| Formula | Symmetry | System | Functional | Remark | Result |
|---|---|---|---|---|---|
| clean Ru(0001) | - | reaction MoCl5 → MoCl4* + Cl* at a full inhibitor layer of aniline (bound by aniline → C6H6N* + ½ H2; 1.9 per nm²), less one molecule per cell,, surface cell area 1.57 nm² | r²SCAN+rVV10 | not checked against measurements; an unconfirmed saddle; other bonds change too | transition-state energy relative to the separated reactants -6.01 eV; transition-state energy relative to the adsorbed state 0.18 eV; ΔETS = ETS(with inhibitor) − ETS(without inhibitor), best site on each surface -0.19 eV |
| TaInSe₂ | P-6m2 | - | PBEsol + Boltzmann transport with electron-phonon scattering | the same calculation in r2SCAN missed its lab check on Hall coefficients for a constant mean free path; the lattice has imaginary phonons at 295 K in one or more functionals; the phonons aren't converged | weak-field ordinary Hall coefficient at 295 K with the magnetic field along the a axis 6.84 ×10⁻¹⁰ m³/C; ordinary Hall coefficient R0 in the low-field limit (T = 295 K, H ∥ c, negative for electrons) -0.300 ×10⁻¹⁰ m³/C; direction-averaged ordinary low-field Hall coefficient RH at 295 K (negative for electrons) 4.46 ×10⁻¹⁰ m³/C; phonon-limited Hall mobility at 295 K from direction-averaged transport coefficients 7.1 cm² V⁻¹ s⁻¹ |
| vitreous Zr₂Al₂O₇ | - | reaction Al-O + NH3 → Al-NH2 + H-O of one molecule with one Al-O bond, at a representative 1.85 Å Al–O bond, with the attacked Al coordinated by 6 O, and the leaving O by 2 Al and 1 Zr at 111° and 114° to that bond | PBE0-D3(BJ) on r²SCAN+rVV10 geometries | the same calculation in r2SCAN+rVV10 missed its lab check on reaction energies; a learned potential made the glass; other bonds change too; the search is unsure in glasses with a metal; the attacked bond doesn't fully break | ΔE_rxn (vs. free molecule + empty glass, negative = favourable) 1.30 eV |
| diamond cubic Si | - | diffusion of silicon-site gallium via silicon vacancies, path: the lowest for long-range travel, charge -1 | DD-r²SCAN | the same calculation in r2SCAN missed its lab check | lowest eigenvalue of the saddle-point elastic dipole tensor relative to the orientation-averaged ground state (positive for lattice expansion) -20.7 eV; second-largest eigenvalue of the migration dipole tensor P_sad − ⟨Pgs⟩, ground state averaged over its orientations, positive sign for dilation -3.8 eV; maximum eigenvalue of the elastic dipole difference P_saddle − ⟨Pgs⟩, with ⟨ ⟩ the average over orientations (positive = expansive) -1.7 eV |
| two-dimensional α-type In₂Se₃ monolayer | - | under -4% biaxial strain, relaxed from a polar initial structure, fourfold-coordinated metal at the bottom and sixfold-coordinated metal on top | r²SCAN+rVV10 | not checked against measurements; another form is lower than the polar one | VBM energy at 0.12 of the Γ→M path referenced to the vacuum level above -6.390 eV; E_CBM at Γ w.r.t. the vacuum above the top surface -5.181 eV |
| amorphous-phase InGaZnO₄ | - | O atom (bonded to 2 In, 1 Ga and 1 Zn; 3.03 Å from the defect) at interstitial H (charge -1; as a hydroxyl; nearest metals Zn at 2.4 Å, Zn at 2.5 Å, Zn at 2.6 Å, In at 2.6 Å and Ga at 2.8 Å) | HSE06 on r²SCAN geometries | such values missed their lab check; a learned potential made the glass; it may ionize in a larger cell; metals trap two of the electrons, and in HSE06 such forms are almost never as stable as charge +1 | ¹⁷O quadrupolar coupling constant C_Q 1.92 MHz |
| hydroxylated β-Ga2O3(010), with 5.8 terminal OH and 5.8 bridging OH per nm², after adsorbing 4.4 HF per nm² | - | reaction HF(g) → HF(surface, split or whole), 1.37 nm² cell | RPBE//r²SCAN+rVV10 | not checked against measurements | avg. reaction energy, zero to current coverage -0.74 eV; mean reaction energy between 2.9 nm⁻² and this coverage -0.83 eV |
| 4H-SiC | - | boron–oxygen complex (B(C)–O(C)), 4H polytype, charge +1, Cs symmetry, atom: the defect's B, with 4 Si as neighbours | r²SCAN | - | largest wavenumber from the one-atom partial Hessian (rest of the lattice frozen) 885 cm^-1; Einstein-oscillator wavenumber ν̃_E for one atom vibrating along its second-stiffest axis in an otherwise rigid lattice 828 cm^-1; single-atom vibrational frequency in the softest direction with all other atoms frozen 723 cm^-1 |